Calculated properties

CrMnIrSi (F-43m)
functional: r2SCAN
K0: 201 GPa

AgTcO4Br (C2/m)
functional: r²SCAN shifted to the HSE06 gap
E_onset (direct absorption, α = 10/μm): 1.59 eV
theoretical maximum power conversion efficiency of a 0.5 μm thick solar cell from direct absorption: 27.5 %

Ti2MoCo6Ni3 (R3m)
functional: r2SCAN
mean Ti Bader volume: 8.8 Å³
mean Mo Bader volume: 12.9 Å³
mean Co Bader volume: 11.6 Å³
mean Ni Bader volume: 12.1 Å³

Zr4Rh3Pd (Pm)
functional: r2SCAN
C44: 62.3 GPa
C55: 35.4 GPa
C66: 47.3 GPa
C15: 2.8 GPa
C25: 1.4 GPa
C35: -1.2 GPa

ZnGaAlTeSe3 (P1)
functional: r²SCAN+rVV10
C24: -5.2 GPa
C25: -0.3 GPa
C26: 2.8 GPa
C34: -4.5 GPa
C35: -4.0 GPa
C36: 0.1 GPa

Co2In2O7 (I41/amd)
functional: r²SCAN+U
hole effective mass in the ab plane: 8.5 m_0
m*h,∥c: 1.6 m_0

CrPd3Cu (C2/c)
functional: r2SCAN
free-carrier plasma frequency: 3.07 eV
root mean square (RMS) electron velocity on the Fermi surface: 2.65 ×10⁵ m/s
ρλ: 16.5 ×10⁻¹⁶ Ω m²
minimum plasma frequency: 2.53 eV
largest principal plasma frequency: 3.88 eV
ρ0λ along the best axis: 11.4 ×10⁻¹⁶ Ω m²

Eu2Pt4AlSi3 (P-4m2)
functional: r2SCAN
cell volume per atom: 18 Å^3/atom

Y3Ge3Si2 (P-62m)
functional: r2SCAN
shear modulus μ: 50.1 GPa
E: 124 GPa
Poisson's coefficient ν: 0.24
mass per unit volume: 5.38 g/cm3
bulk modulus of elasticity: 79.8 GPa
universal elastic anisotropy index: 0.21

C7H6ClNO5 (P-1)
functional: r²SCAN+rVV10
electron effective mass me* at 12° to [10−1]: 4.6 m_0
electron effective mass me* at 17° to [111]: 8.1 m_0
me* at 18° from b: 11 m_0

NH4CdCl3-type SrHfSe3
functional: r²SCAN+rVV10
enthalpy of formation: -1.9 eV atom⁻¹

ZrPdAl (P63/mmc)
functional: r2SCAN
zirconium 4d occupation number per atom: 3.1
band center ε_4d − EF of occupied Zr states: -2.23 eV
palladium 4d occupation number per atom: 9.2
band center ε_4d − EF of occupied Pd states: -3.85 eV
aluminum 3p occupation number per atom: 2.3
band center ε_3p − EF of occupied Al states: -2.90 eV

TiIr8 (I4/mmm)
functional: r2SCAN
enthalpy of formation: -0.3 eV atom⁻¹

InAlO3 (Pnma)
functional: r2SCAN
unsigned quadrupole coupling constant (QCC) of Al: 2.43 MHz
highest zero-field quadrupole resonance frequency of the Al nuclei: 0.720 MHz

HfV2 (P63/mmc)
functional: r2SCAN
hafnium 5d occupation number per atom: 3.1
band center ε_5d − EF of occupied Hf states: -1.38 eV
vanadium 3d occupation number per atom: 4.0
band center ε_3d − EF of occupied V states: -1.19 eV

RbLiPbCl6 (P312)
functional: r²SCAN+rVV10 shifted to the HSE06 gap
E_onset (direct absorption, α = 1/μm): 3.00 eV
calculated E_onset − Eg: 0.09 eV
E_onset (direct absorption, α = 10/μm): 3.17 eV
direct contribution to the absorption coefficient at 589 nm: 0.00 per μm
theoretical maximum power conversion efficiency of a 0.5 μm thick solar cell from direct absorption: 4.7 %

La2Ni2Ru (C2/c)
functional: r2SCAN
interband ε2 at 3 eV: 20
interband ε2 at 5 eV: 8.0

PdAuZn6 (C2/m)
functional: r2SCAN
ρλ along the worst axis: 12.9 ×10⁻¹⁶ Ω m²

Ag5ZnF8 (I-4)
functional: r2SCAN
cell volume per atom: 13 Å^3/atom

Sr3ZnIn3 (C2/m)
functional: r2SCAN
C46: 1.7 GPa

EuAg4In8 (I4/mmm)
functional: r2SCAN
EFG Vzz (Ag): -1.75 ×10²¹ V/m²
Ag quadrupolar asymmetry parameter ηQ: 0.37

Sn3GeSe4 (P2/c)
functional: r²SCAN+rVV10
Ge–Se nearest-neighbor distance: 2.64 Å
Sn–Se nearest-neighbor distance: 2.82 Å

WFe4Al (F-43m)
functional: r2SCAN
free-carrier plasma frequency: 3.09 eV
root mean square (RMS) electron velocity on the Fermi surface: 2.77 ×10⁵ m/s
ρλ: 14.9 ×10⁻¹⁶ Ω m²
transport spin polarisation: -13 %

RuAl3 (P42/mnm)
functional: r2SCAN
EFG Vzz (Ru): -2.60 ×10²¹ V/m²
Ru quadrupolar asymmetry parameter ηQ: 0.86
unsigned quadrupole coupling constant (QCC) of Ru: 28.9 MHz
highest zero-field quadrupole resonance frequency of the Ru nuclei: 7.81 MHz